Simulation summary

Compound	Symmetry	System	Method	Lowest optical phonon at the zone centre (negative if imaginary) [cm⁻¹]
Au2K3Br	P4/mmm	-	PBEsol	35.72
L10 AuCu	P4/mmm	-1% uniaxial strain along [110]	PBEsol	139.8
Au2AgNiIn2	C2	+3% biaxial strain in the (010) plane	r2SCAN	34.67
Zn3V2Nb	C2/m	-	PBEsol	145.6